Relaxed structures from a DFT study of Zr on In's site in InAlP2 (P-4m2)

They can include metastable forms and reference structures, such as a clean host or a free molecule. Learned potentials proposed many of the starting structures, and made any amorphous part.

A periodic cell (Al12In11P24Zr, charge +1), relaxed in r2SCAN with forces of up to 0.21 eV/Å left:
48
Lattice="-4.0164 -8.0328 -5.6938 4.0164 -8.0328 5.6938 -8.0328 4.0164 5.6938" pbc="T T T"
Zr -4.02 -8.037 -5.677
Al -6.066 -6.024 -2.82
P -2.01 -12.055 -1.552
P -6.028 -8.036 -1.553
P -2.029 -4.021 -1.553
P -2.009 -8.039 -1.549
P -6.048 -4.014 -1.549
In -4.017 -12.038 0.001
In -4.019 -8.03 0.003
In -8.028 -4.014 0.033
In -4.035 -4.024 0.005
P -0.002 -10.046 1.55
P 0.003 -6.022 1.544
P -4.021 -2.014 1.548
P -0.012 -14.047 1.565
P -4.012 -10.039 1.553
P -8.025 -6.033 1.554
P -4.01 -6.026 1.55
P -8.034 -1.994 1.552
P 0 -2.026 1.563
Al -6.022 -10.009 2.822
Al -2.009 -10.044 2.846
Al -6.012 -6.018 2.843
Al -2.002 -6.016 2.839
Al -6.026 -2.014 2.844
Al -10.009 -6.029 2.865
Al -10.018 -2.014 2.867
Al -2.039 -2.015 2.868
P -6.042 -12.047 4.125
P -6.006 -8.026 4.134
P -1.985 -8.029 4.121
P 2.024 -8.037 4.115
P -6.024 -4.016 4.134
P -2.002 -4.02 4.142
P -6.021 -0.004 4.128
In -8.018 -8.011 5.66
In -3.991 -8.034 5.678
In -0.012 -8.035 5.711
In -8.023 -4.019 5.689
In -4.018 -4.012 5.682
In -8.034 -0.026 5.655
In -4.018 0.004 5.687
P -4.015 -6.027 7.224
P -0.006 -6.014 7.239
P -4.008 -2.001 7.23
Al -6.018 -6.061 8.508
Al -2.019 -6.051 8.514
Al -6.013 -1.979 8.505

A periodic cell (Al12In11P24Zr, charge -1, atomic moments summing to 1.1 μB), relaxed in r2SCAN with forces of up to 0.17 eV/Å left:
48
Lattice="-4.0164 -8.0328 -5.6938 4.0164 -8.0328 5.6938 -8.0328 4.0164 5.6938" pbc="T T T"
Al -2.008 -10.065 -2.823
Al -6.025 -6.003 -2.828
Al -2.007 -6.007 -2.814
P -1.991 -12.078 -1.553
P -1.981 -8.036 -1.551
P -6.037 -8.028 -1.549
P -6.039 -3.997 -1.529
P -1.993 -4.002 -1.537
In -3.998 -12.06 -0.006
In 0.003 -12.104 0.025
In -4.004 -8.016 -0.023
In 0.01 -8.043 0.017
Zr -12.04 -4.024 0.005
In -8.075 -4.003 -0.008
In -4.012 -3.993 -0.002
In 0.01 -3.98 0.027
P -0.006 -10.062 1.535
P -4 -10.027 1.519
P -4.019 -6.013 1.544
P -0.006 -6.02 1.535
P -0.003 -14.069 1.608
P -8.043 -6.017 1.553
P -8.045 -1.998 1.564
P -4.013 -1.996 1.565
P 0.005 -2.01 1.605
Al -6.007 -10.039 2.815
Al -2.004 -10.046 2.835
Al 1.996 -10.047 2.832
Al -6.033 -6.024 2.839
Al -2.005 -6.026 2.838
Al -6.031 -2 2.842
Al -2.007 -2.019 2.871
P -6.024 -12.043 4.078
P -6.037 -8.037 4.118
P -2.018 -8.038 4.122
P 2.015 -8.039 4.087
P -6.026 -4.016 4.132
P -6.034 0.012 4.12
P -2.015 -4.032 4.157
In -4.029 -8.048 5.673
In 0.027 -8.043 5.655
In -4.025 -4.024 5.701
In -4.033 0.016 5.684
P -4.023 -6.049 7.229
P 0.019 -6.045 7.224
P -4.013 -1.992 7.225
Al -1.995 -6.025 8.502
Al -6.032 -2.012 8.516

A periodic cell (Al12In11P24Zr, charge -3), relaxed in r2SCAN with forces of up to 0.17 eV/Å left:
48
Lattice="-4.0164 -8.0328 -5.6938 4.0164 -8.0328 5.6938 -8.0328 4.0164 5.6938" pbc="T T T"
P -3.975 -6.108 -4.063
Al -1.981 -10.046 -2.79
Al -6.004 -6.04 -2.846
Al -1.988 -6.012 -2.78
P -1.984 -12.087 -1.556
P -5.993 -4.011 -1.567
P -6.029 -8.037 -1.543
P -1.978 -8.035 -1.511
P -1.959 -3.974 -1.527
In -8.074 -3.989 -0.074
In -4.01 -8.034 -0.001
In 0.022 -8.044 0.042
In -3.993 -4 -0.018
Zr -0.007 -0.013 0.018
In -0.008 -12.116 0.077
In 0.033 -3.959 0.077
P -4.009 -10.052 1.535
P -8.049 -5.995 1.54
P -4.029 -6.016 1.545
P 0.008 -10.034 1.568
P -0.004 -6.037 1.558
P -8.056 -2.01 1.556
P -4.012 -1.991 1.552
P 0.042 -1.954 1.64
Al -6.038 -10.04 2.81
Al -2.007 -10.038 2.832
Al -6.049 -6.027 2.832
Al -2.018 -6.047 2.833
Al -6.037 -1.997 2.819
Al -2 -1.999 2.842
P -6.088 -12.046 4.06
P -6.07 -8.04 4.11
P -2.071 -8.044 4.125
P 2.049 -8.025 4.102
P -6.039 -4.013 4.114
P -2.014 -4.035 4.117
P -6.037 0.012 4.11
In 0.01 -8.031 5.622
In -4.067 -8.049 5.674
In -4.026 -4.022 5.668
In 0.008 -4.033 5.667
In -4.035 0.025 5.68
P -4.026 -6.032 7.211
P 0.021 -6.041 7.236
P -4.03 -2.001 7.207
Al -6.004 -6.006 8.543
Al -2.01 -6.026 8.496
Al -6.021 -2.02 8.528

A periodic cell (Al12In11P24Zr, charge -3, atomic moments summing to 1.1 μB), relaxed in r2SCAN with forces of up to 0.15 eV/Å left:
48
Lattice="-4.0164 -8.0328 -5.6938 4.0164 -8.0328 5.6938 -8.0328 4.0164 5.6938" pbc="T T T"
Zr -4.004 -8.037 -5.677
Al -1.998 -10.054 -2.787
Al -6.012 -6.013 -2.823
Al -1.996 -5.996 -2.788
P -1.979 -12.093 -1.548
P -6.041 -8.027 -1.534
P -1.979 -8.025 -1.522
P -6.037 -3.997 -1.528
P -1.985 -3.975 -1.525
In 0.008 -12.135 0.041
In -4.01 -8.022 -0.008
In 0.016 -8.035 0.034
In -8.115 -4 -0.034
In -4.012 -3.993 0.002
In 0.013 -3.937 0.049
P -0.006 -10.065 1.534
P -3.994 -10.041 1.525
P -0.006 -6.007 1.541
P 0.024 -14.09 1.647
P -8.061 -6.005 1.554
P -4.024 -6.014 1.557
P -8.06 -2.002 1.555
P -4.009 -1.989 1.57
P 0.02 -1.978 1.651
Al -6.022 -10.049 2.793
Al -2.002 -10.048 2.836
Al -6.051 -6.027 2.834
Al -2.008 -6.031 2.839
Al -6.043 -1.997 2.829
Al -2.002 -2.008 2.875
P -6.058 -12.051 4.037
P -6.052 -8.051 4.103
P -2.012 -8.042 4.122
P 2.051 -8.045 4.065
P -6.035 -4.014 4.118
P -2.013 -4.036 4.145
P -6.049 0.019 4.11
In 0.06 -8.044 5.636
In -4.033 -8.057 5.654
In -4.028 -4.029 5.683
In 0.019 -4.035 5.681
In -4.048 0.023 5.683
P -4.024 -6.055 7.204
P 0.036 -6.051 7.227
P -4.025 -1.999 7.207
Al -6.023 -6.029 8.51
Al -1.996 -6.025 8.478
Al -6.026 -2.024 8.515

A periodic cell (Al12In11P24Zr, charge -2, atomic moments summing to 0.8 μB), relaxed in r2SCAN with forces of up to 0.17 eV/Å left:
48
Lattice="-4.0164 -8.0328 -5.6938 4.0164 -8.0328 5.6938 -8.0328 4.0164 5.6938" pbc="T T T"
Al -2.003 -10.058 -2.806
Al -6.021 -6.011 -2.824
Al -1.998 -6.003 -2.803
P -1.983 -12.084 -1.547
P -6.04 -8.029 -1.539
P -1.976 -8.03 -1.538
P -6.042 -3.997 -1.528
P -1.991 -3.991 -1.529
In 0.007 -12.12 0.036
In -4.005 -8.019 -0.016
In 0.014 -8.04 0.026
Zr -12.037 -4.024 0.009
In -8.093 -4.002 -0.018
In -4.015 -3.992 0.002
In 0.011 -3.965 0.039
P -0.004 -10.065 1.537
P -3.999 -10.033 1.521
P -0.004 -6.015 1.54
P 0.009 -14.085 1.629
P -8.053 -6.011 1.554
P -4.021 -6.014 1.551
P -8.05 -1.998 1.559
P -4.01 -1.99 1.567
P 0.013 -1.995 1.626
Al -6.017 -10.041 2.804
Al -2.003 -10.049 2.834
Al -6.042 -6.024 2.836
Al -2.004 -6.028 2.839
Al -6.035 -1.998 2.835
Al -2.005 -2.012 2.872
P -6.041 -12.044 4.057
P -6.046 -8.042 4.109
P -2.015 -8.041 4.119
P 2.033 -8.044 4.074
P -6.031 -4.015 4.124
P -6.044 0.016 4.113
P -2.013 -4.033 4.152
In 0.042 -8.042 5.644
In -4.033 -8.052 5.661
In -4.027 -4.023 5.691
In 0.019 -4.032 5.685
In -4.044 0.022 5.682
P -4.023 -6.052 7.214
P 0.028 -6.049 7.225
P -4.021 -1.992 7.216
Al -6.027 -6.034 8.52
Al -1.999 -6.026 8.491
Al -6.027 -2.014 8.52

A periodic cell (Al12In11P24Zr, charge -2, atomic moments summing to 1.3 μB), relaxed in r2SCAN with forces of up to 0.15 eV/Å left:
48
Lattice="-4.0164 -8.0328 -5.6938 4.0164 -8.0328 5.6938 -8.0328 4.0164 5.6938" pbc="T T T"
Zr -4.009 -8.038 -5.683
Al -2.007 -10.058 -2.803
Al -6.012 -6.011 -2.829
Al -2.004 -5.998 -2.801
P -1.986 -12.086 -1.552
P -6.037 -8.029 -1.543
P -1.986 -8.028 -1.536
P -6.033 -4 -1.533
P -1.99 -3.982 -1.532
In 0.004 -12.116 0.031
In -4.009 -8.023 -0.013
In 0.009 -8.035 0.023
In -8.091 -4.001 -0.026
In -4.011 -3.996 0
In 0.01 -3.958 0.037
P -0.007 -10.058 1.533
P -3.997 -10.038 1.525
P -0.008 -6.014 1.54
P 0.016 -14.077 1.625
P -8.055 -6.009 1.554
P -4.024 -6.017 1.55
P -8.053 -2.002 1.558
P -4.012 -1.993 1.566
P 0.01 -1.995 1.629
Al -6.015 -10.047 2.804
Al -2.003 -10.047 2.836
Al -6.043 -6.027 2.836
Al -2.009 -6.03 2.839
Al -6.037 -1.998 2.835
Al -2.003 -2.016 2.872
P -6.04 -12.049 4.059
P -6.041 -8.045 4.113
P -2.014 -8.04 4.123
P 2.03 -8.042 4.076
P -6.032 -4.016 4.126
P -2.014 -4.037 4.149
P -6.038 0.015 4.12
In 0.044 -8.042 5.647
In -4.027 -8.05 5.666
In -4.026 -4.026 5.691
In 0.018 -4.031 5.683
In -4.036 0.018 5.686
P -4.021 -6.047 7.217
P 0.029 -6.046 7.227
P -4.021 -1.999 7.217
Al -6.029 -6.025 8.514
Al -1.993 -6.022 8.493
Al -6.031 -2.023 8.517

A periodic cell (Al12In11P24Zr, atomic moments summing to 0.6 μB), relaxed in r2SCAN with forces of up to 0.18 eV/Å left:
48
Lattice="-4.0164 -8.0328 -5.6938 4.0164 -8.0328 5.6938 -8.0328 4.0164 5.6938" pbc="T T T"
Zr -4.01 -8.042 -5.678
Al -2.001 -10.05 -2.833
Al -6.037 -6.019 -2.835
Al -1.986 -6.009 -2.817
P -2.007 -12.062 -1.556
P -6.035 -8.033 -1.553
P -1.994 -8.036 -1.554
P -6.042 -4.012 -1.547
P -2.007 -4.005 -1.539
In -8.038 -8.022 -0.004
In -4.012 -8.022 -0.016
In -8.051 -4.01 0.005
In -4.023 -4.011 0.001
P -0.009 -10.065 1.531
P -4 -10.029 1.528
P -4.015 -6.022 1.545
P -0.003 -6.02 1.542
P 0.016 -14.046 1.592
P -8.038 -6.022 1.553
P -8.033 -1.998 1.554
P -4.022 -2.007 1.557
P -0.022 -2.028 1.602
Al -6.009 -10.016 2.807
Al -2.006 -10.048 2.836
Al -6.023 -6.017 2.839
Al -2.008 -6.028 2.842
Al -6.028 -2.004 2.844
Al -2.036 -2.031 2.883
P -6.025 -12.026 4.09
P 2.015 -8.055 4.093
P -6.017 -8.025 4.125
P -1.994 -8.041 4.126
P -6.025 -4.013 4.136
P -6.024 0.008 4.131
P -2.021 -4.038 4.159
In -8.028 -8.054 5.676
In -4.006 -8.038 5.68
In 0.016 -8.037 5.686
In -8.026 -4.023 5.696
In -4.028 -4.019 5.703
In 0.002 -4.014 5.69
In -8.025 0.012 5.691
P -4.013 -6.038 7.233
P 0.007 -6.024 7.234
P -4.018 -1.995 7.233
Al -6.031 -6.051 8.504
Al -2.003 -6.028 8.519
Al -6.026 -2.004 8.521

A periodic cell (Al24In23P48Zr, charge +1), relaxed in r2SCAN:
96
Lattice="0 8.0328 11.3876 8.0328 -12.0491 0 8.0328 12.0491 0" pbc="T T T"
In 4.025 -4.024 -0.001
In 4.03 0.002 0.019
In 8.033 0.004 0.004
In 12.037 0.002 0.019
Zr 8.029 12.05 0.017
P 8.035 -6.041 1.546
P 4.019 -2.014 1.548
P 8.032 -2.012 1.544
P 12.045 -2.015 1.548
P 8.034 2.017 1.547
P 12.047 2.016 1.55
P 4.018 6.023 1.548
P 8.036 -10.05 1.566
P 4.022 2.015 1.551
P 8.033 6.039 1.55
P 12.049 6.023 1.55
P 8.03 10.05 1.562
Al 6.023 -6.029 2.841
Al 10.044 -6.029 2.842
Al 6.03 -2.008 2.846
Al 10.033 -2.01 2.846
Al 6.021 6.029 2.845
Al 10.042 6.028 2.845
Al 2.041 2.007 2.874
Al 6.031 2.014 2.851
Al 10.035 2.012 2.85
Al 14.028 2.006 2.87
Al 5.992 10.038 2.87
Al 10.069 10.043 2.869
P 6.027 -4.02 4.132
P 10.044 -4.021 4.134
P 6.025 0.001 4.136
P 10.043 -0.001 4.135
P 2.013 4.018 4.144
P 6.028 4.025 4.141
P 10.04 4.022 4.14
P 14.057 4.017 4.143
P 6.025 8.031 4.148
P 10.041 8.034 4.144
P 2.014 -0.001 4.157
P 14.055 -0.005 4.152
In 8.034 -4.014 5.678
In 4.031 0.004 5.701
In 8.034 0.013 5.681
In 12.037 0.005 5.698
In 4.023 4.014 5.694
In 8.034 4.019 5.695
In 12.045 4.012 5.691
In 4.01 8.032 5.694
In 8.034 8.033 5.699
In 12.057 8.035 5.686
In 8.033 12.049 5.704
In 8.034 16.055 5.687
P 8.032 -6.026 7.226
P 8.034 -2.004 7.225
P 4.018 2.01 7.245
P 8.032 2.009 7.24
P 12.049 2.01 7.245
P 4.013 6.024 7.246
P 8.032 6.026 7.245
P 12.05 6.029 7.238
P 4.018 10.04 7.243
P 8.033 10.038 7.247
P 12.05 10.035 7.242
P 8.033 14.059 7.244
Al 6.03 -1.979 8.513
Al 10.037 -1.978 8.514
Al 6.026 2.013 8.536
Al 10.039 2.015 8.533
Al 2.001 5.997 8.518
Al 6.023 6.02 8.541
Al 10.04 6.022 8.539
Al 14.06 5.998 8.514
Al 6.024 10.044 8.542
Al 10.042 10.045 8.541
Al 6.023 14.053 8.536
Al 10.041 14.053 8.536
P 6.02 0.002 9.832
P 10.053 0.004 9.83
P 2.018 4.013 9.833
P 6.027 4.014 9.836
P 10.043 4.016 9.832
P 14.05 4.015 9.832
P 1.975 8.036 9.825
P 6.015 8.032 9.833
P 10.052 8.033 9.832
P 14.09 8.035 9.822
P 10.043 12.05 9.834
P 6.027 12.051 9.834
In 8.038 0.016 11.357
In 8.035 4.011 11.384
In 12.043 4.01 11.385
In 4.026 12.055 11.386
In 8.035 12.057 11.384
In 12.046 12.056 11.385
In 8.034 16.048 11.358

A periodic cell (Al24In23P48Zr, charge -1, atomic moments summing to 1 μB), relaxed in r2SCAN:
96
Lattice="0 8.0328 11.3876 8.0328 -12.0491 0 8.0328 12.0491 0" pbc="T T T"
In 8.05 -8.056 0.037
In 4.009 -4.012 0.004
In 8.033 -4.016 0.015
In 12.06 -4.01 0.006
In 8.035 0 0.001
In 4.011 4.009 0.002
In 8.032 4.012 0.004
In 12.06 4.009 0.002
In 8.046 8.054 0.04
P 8.038 -10.063 1.579
P 8.031 -6.014 1.566
P 4.009 -2.007 1.557
P 8.033 -2.004 1.558
P 12.059 -2.006 1.561
P 4.011 2.005 1.558
P 8.034 2.003 1.552
P 12.061 2.008 1.561
P 4.016 6.021 1.55
P 8.028 6.006 1.56
P 12.047 6.022 1.55
P 8.034 10.056 1.59
Al 6.017 -2.009 2.849
Al 10.048 -2.006 2.849
Al 6.021 2.007 2.845
Al 10.046 2.005 2.842
Al 6.019 -6.018 2.855
Al 10.043 -6.02 2.856
Al 1.997 2.023 2.862
Al 14.078 2.024 2.862
Al 6.021 6.014 2.854
Al 10.039 6.017 2.852
Al 6.037 10.025 2.871
Al 10.03 10.025 2.867
P 10.045 -4.012 4.149
P 2.011 0.001 4.149
P 6.028 0.001 4.143
P 10.045 0.004 4.142
P 14.059 0.003 4.143
P 6.03 4.008 4.147
P 10.04 4.007 4.143
P 6.025 -4.013 4.151
P 2.022 4.026 4.159
P 14.052 4.029 4.159
P 6.015 8.013 4.161
P 10.053 8.016 4.159
In 8.036 -4.015 5.701
In 4.011 0.005 5.693
In 8.038 0 5.695
In 12.062 0.007 5.689
In 0.004 4.019 5.698
In 4.028 4.018 5.706
In 8.036 4.015 5.7
In 12.043 4.015 5.698
In 4.014 8.023 5.713
In 8.034 8.028 5.698
In 12.054 8.025 5.713
In 8.033 12.05 5.693
P 8.033 -6.029 7.244
P 8.036 -2.002 7.241
P 12.035 6.01 7.246
P 8.034 10.04 7.247
P 4.022 10.053 7.235
P 12.044 10.051 7.237
P 8.032 14.054 7.25
P 4.023 2.004 7.255
P 8.033 2.009 7.251
P 12.049 2.008 7.251
P 4.021 6.011 7.256
P 8.033 6.021 7.254
Al 6.016 -2.001 8.531
Al 10.054 -2.012 8.538
Al 2.014 6.026 8.545
Al 14.046 6.013 8.531
Al 6.022 10.039 8.54
Al 10.042 10.038 8.543
Al 10.04 14.06 8.548
Al 6.027 2.004 8.557
Al 10.041 2.004 8.55
Al 6.023 6.024 8.551
Al 10.039 6.025 8.553
Al 6.025 14.061 8.552
P 6.041 -0.002 9.847
P 10.04 -0.002 9.835
P 2.004 4.015 9.838
P 6.029 4.016 9.847
P 10.041 4.014 9.847
P 14.072 4.015 9.847
P 2 8.035 9.809
P 6.026 8.034 9.839
P 10.047 8.034 9.843
P 14.043 8.031 9.775
P 6.026 12.045 9.839
P 10.044 12.046 9.839
In 3.99 8.033 11.375
In 12.077 8.036 11.384
Zr 16.033 8.025 11.372

A periodic cell (Al24In23P48Zr, atomic moments summing to 0.6 μB), relaxed in r2SCAN:
96
Lattice="0 8.0328 11.3876 8.0328 -12.0491 0 8.0328 12.0491 0" pbc="T T T"
In 4.014 -4.019 0.002
In 8.036 -4.031 0.006
In 12.051 -4.018 0.002
Zr 16.047 -0.001 0.019
In 4.018 4.012 -0.001
In 12.053 4.01 0
P 8.036 -6.053 1.548
P 4.008 -2.009 1.549
P 8.031 -2.014 1.549
P 8.035 2.01 1.544
P 4.017 6.02 1.548
P 8.03 6.039 1.547
P 12.049 6.019 1.548
P 8.047 -10.05 1.6
P 12.054 -2.011 1.553
P 4.016 2.004 1.55
P 12.06 2.003 1.55
P 8.025 10.045 1.599
Al 6.024 -6.032 2.845
Al 10.044 -6.031 2.849
Al 6.019 -2.009 2.844
Al 10.04 -2.011 2.845
Al 6.026 2.006 2.843
Al 10.043 2.004 2.839
Al 6.021 6.022 2.849
Al 10.04 6.024 2.845
Al 2.026 2.02 2.877
Al 14.055 2.016 2.866
Al 6.011 10.022 2.878
Al 10.047 10.028 2.872
P 6.026 -4.02 4.135
P 10.041 -4.02 4.138
P 6.024 -0.001 4.138
P 10.044 0 4.135
P 14.056 -0.001 4.148
P 6.032 4.013 4.139
P 10.04 4.011 4.134
P 2.015 -0.003 4.154
P 2.025 4.024 4.161
P 14.053 4.02 4.155
P 6.014 8.015 4.162
P 10.046 8.021 4.156
In 8.032 -4.018 5.689
In 4.019 0.002 5.698
In 8.035 0.005 5.684
In 12.051 0.005 5.688
In 0.004 4.01 5.691
In 4.033 4.016 5.703
In 8.037 4.015 5.696
In 12.04 4.011 5.691
In 4.007 8.023 5.704
In 8.032 8.028 5.699
In 12.056 8.023 5.696
In 8.033 12.047 5.698
P 8.034 -6.034 7.229
P 8.034 -2.002 7.226
P 8.033 2.006 7.244
P 12.047 2.006 7.244
P 12.038 6.013 7.235
P 4.024 10.047 7.231
P 8.034 10.036 7.248
P 12.046 10.037 7.233
P 8.032 14.055 7.247
P 4.02 2.006 7.251
P 4.021 6.016 7.25
P 8.032 6.021 7.251
Al 6.021 -2.002 8.516
Al 10.049 -2.002 8.514
Al 6.027 2.004 8.546
Al 10.04 2.005 8.541
Al 2.009 6.014 8.527
Al 6.022 6.021 8.549
Al 10.04 6.021 8.545
Al 14.049 6.007 8.511
Al 6.022 10.04 8.539
Al 10.045 10.037 8.541
Al 6.022 14.058 8.542
Al 10.04 14.056 8.542
P 6.029 -0.011 9.836
P 10.047 -0.007 9.829
P 2.007 4.016 9.837
P 6.027 4.011 9.843
P 10.042 4.011 9.838
P 14.057 4.018 9.835
P 1.969 8.036 9.796
P 6.009 8.033 9.841
P 10.059 8.03 9.841
P 14.082 8.024 9.781
P 6.026 12.048 9.834
P 10.046 12.046 9.835
In 8.042 -0.031 11.382
In 3.982 8.032 11.381
In 8.033 8.031 11.386
In 12.083 8.028 11.385
In 8.035 12.057 11.386
In 8.032 16.088 11.386

A periodic cell (Al12In11P24Zr, charge +1), relaxed in HSE06:
48
Lattice="-4.0164 -8.0328 -5.6938 4.0164 -8.0328 5.6938 -8.0328 4.0164 5.6938" pbc="T T T"
Zr -4.022 -8.035 -5.679
Al -6.063 -6.028 -2.825
P -2.013 -12.051 -1.549
P -6.026 -8.036 -1.548
P -2.007 -8.038 -1.545
P -6.049 -4.017 -1.548
P -2.029 -4.023 -1.55
In -4.021 -12.038 -0.001
In -4.017 -8.03 0.003
In -8.035 -4.015 0.027
In -4.035 -4.025 0.003
P 0.001 -10.053 1.546
P -4.015 -10.039 1.548
P -8.026 -6.031 1.547
P -4.011 -6.026 1.547
P 0.006 -6.018 1.541
P -8.033 -1.996 1.544
P -4.021 -2.014 1.542
P 0.001 -2.008 1.55
P -0.008 -14.064 1.554
Al -6.025 -10.012 2.827
Al -2.01 -10.045 2.846
Al -6.015 -6.018 2.844
Al -2.002 -6.016 2.84
Al -6.025 -2.013 2.845
Al -10.01 -6.025 2.861
Al -10.017 -2.016 2.863
Al -2.036 -2.01 2.862
P -6.061 -12.047 4.137
P -6.008 -8.027 4.139
P -1.982 -8.03 4.129
P 2.039 -8.036 4.126
P -6.026 -4.016 4.14
P -2.005 -4.015 4.141
P -6.02 -0.003 4.136
In -8.022 -8.021 5.66
In -3.993 -8.032 5.679
In -0.002 -8.035 5.71
In -8.024 -4.02 5.694
In -4.017 -4.014 5.681
In -8.035 -0.017 5.657
In -4.016 0.002 5.689
P -4.015 -6.025 7.224
P -0.007 -6.015 7.235
P -4.009 -2.006 7.228
Al -6.016 -6.06 8.513
Al -2.019 -6.049 8.52
Al -6.011 -1.981 8.511

A periodic cell (Al12In11P24Zr, charge -1, net moment 2 μB), relaxed in HSE06 with forces of up to 0.12 eV/Å left:
48
Lattice="-4.0164 -8.0328 -5.6938 4.0164 -8.0328 5.6938 -8.0328 4.0164 5.6938" pbc="T T T"
Al -2.01 -10.064 -2.825
Al -6.013 -6.009 -2.842
Al -2.011 -5.995 -2.822
P -6.02 -8.029 -1.551
P -1.996 -8.028 -1.558
P -1.991 -12.078 -1.546
P -6.036 -4.002 -1.538
P -1.993 -3.993 -1.529
In 0.001 -12.115 0.028
In -8.03 -8.027 -0.005
In -4.002 -8.022 -0.016
In -0.006 -8.039 0.011
In -8.078 -4.002 -0.023
In -4.014 -4.006 -0.005
In 0.003 -3.959 0.034
Zr 0.001 -0.007 0.001
P -0.006 -10.063 1.525
P -4.006 -10.035 1.52
P -8.043 -6.013 1.541
P -4.021 -6.02 1.545
P -0.005 -6.013 1.526
P -4.018 -2 1.547
P 0.008 -14.09 1.594
P -8.045 -2.003 1.55
P 0.007 -1.982 1.6
Al -6.013 -10.043 2.822
Al -2.005 -10.04 2.836
Al -6.036 -6.029 2.843
Al -2.004 -6.03 2.84
Al 1.994 -6.04 2.835
Al -6.031 -1.997 2.843
Al -2.006 -2.018 2.855
P -6.045 -12.042 4.091
P -6.036 -8.04 4.135
P -2.011 -8.037 4.141
P 2.035 -8.047 4.094
P -6.035 -4.014 4.138
P -6.031 0.009 4.146
P -2.017 -4.028 4.151
In -4.025 -8.037 5.682
In 0.046 -8.038 5.653
In -4.024 -4.027 5.694
In 0.011 -4.027 5.683
P -4.013 -6.035 7.234
P 0.016 -6.04 7.223
P -4.023 -2.01 7.227
Al -6.035 -6.028 8.523
Al -1.989 -6.021 8.522

A periodic cell (Al12In11P24Zr, net moment 1 μB), relaxed in HSE06:
48
Lattice="-4.0164 -8.0328 -5.6938 4.0164 -8.0328 5.6938 -8.0328 4.0164 5.6938" pbc="T T T"
Zr -4.011 -8.038 -5.682
Al -2.002 -10.054 -2.827
Al -6.038 -6.014 -2.829
Al -2.002 -6.008 -2.822
P -2 -12.068 -1.555
P -1.996 -8.033 -1.553
P -6.032 -8.032 -1.55
P -6.059 -4.01 -1.535
P -2.018 -4.003 -1.541
In -4.007 -12.05 -0.005
In -4.01 -8.023 -0.011
In 0.004 -8.038 0.006
In -8.076 -4.007 0.011
In -4.032 -4.011 0.005
P -0.002 -10.072 1.531
P -4.003 -10.033 1.531
P -0.001 -6.005 1.532
P 0 -14.067 1.592
P -8.043 -6.022 1.552
P -4.017 -6.022 1.551
P -8.043 -1.995 1.554
P -4.018 -2.004 1.556
P -0.006 -2.003 1.593
Al -2.003 -10.051 2.838
Al -6.011 -10.032 2.814
Al -6.027 -6.022 2.842
Al -2.001 -6.021 2.84
Al -6.031 -2.003 2.844
Al -2.022 -2.022 2.872
P -6.05 -12.043 4.092
P -6.014 -8.037 4.124
P -1.976 -8.038 4.124
P 2.042 -8.043 4.089
P -6.027 -4.014 4.135
P -6.029 0.011 4.13
P -2.012 -4.028 4.153
In -8.022 -8.072 5.678
In -3.996 -8.039 5.67
In 0.042 -8.04 5.681
In -4.022 -4.021 5.694
In -8.035 0.032 5.684
In -4.023 0.009 5.689
P -4.013 -6.04 7.226
P 0.013 -6.031 7.227
P -4.013 -2 7.227
Al -6.027 -6.042 8.51
Al -1.998 -6.029 8.511
Al -6.025 -2.006 8.512

A periodic cell (Al12In11P24Zr, charge -3), relaxed in HSE06 with forces of up to 0.14 eV/Å left:
48
Lattice="-4.0164 -8.0328 -5.6938 4.0164 -8.0328 5.6938 -8.0328 4.0164 5.6938" pbc="T T T"
P -3.974 -6.136 -4.085
Al -5.999 -6.041 -2.864
Al -1.976 -10.044 -2.8
Al -1.99 -6.012 -2.798
P -6.018 -4.019 -1.558
P -1.987 -12.078 -1.547
P -6.022 -8.03 -1.545
P -1.985 -8.029 -1.52
P -1.949 -3.982 -1.523
In -8.099 -3.989 -0.076
In -4.007 -8.035 -0.003
In 0.013 -8.046 0.036
In -3.994 -3.998 -0.029
Zr -0.003 -0.035 0.015
In -0.017 -12.134 0.077
In 0.029 -3.934 0.083
P -4.009 -10.051 1.536
P -8.042 -5.993 1.523
P -4.025 -6.012 1.535
P -0.003 -6.023 1.542
P -8.048 -2.009 1.545
P -4.014 -1.993 1.538
P 0.012 -10.051 1.556
P 0.045 -1.934 1.64
Al -6.041 -10.039 2.82
Al -2.002 -10.04 2.838
Al -6.047 -6.028 2.832
Al -2.015 -6.047 2.835
Al -6.033 -1.993 2.823
Al -1.999 -1.994 2.836
P -6.11 -12.044 4.065
P -6.073 -8.037 4.128
P -2.056 -8.043 4.143
P 2.075 -8.017 4.111
P -6.041 -4.011 4.121
P -2.015 -4.03 4.12
P -6.043 0.011 4.13
In 0.037 -8.034 5.621
In -4.066 -8.042 5.68
In -4.025 -4.026 5.669
In 0.007 -4.033 5.672
In -4.028 0.014 5.683
P -4.033 -6.027 7.222
P 0.014 -6.046 7.228
P -4.032 -2.014 7.209
Al -2.014 -6.025 8.508
Al -6.023 -2.016 8.535
Al -6.008 -6.001 8.561
